compound  space group  theory  remark  E_mix (ref. GaNbO4 and AlNbO4, both C2/m) [meV atom⁻¹]
AlGaNb2O8  Cm  AM05  doubtful: it includes the strain energy of another functional's geometry  5.172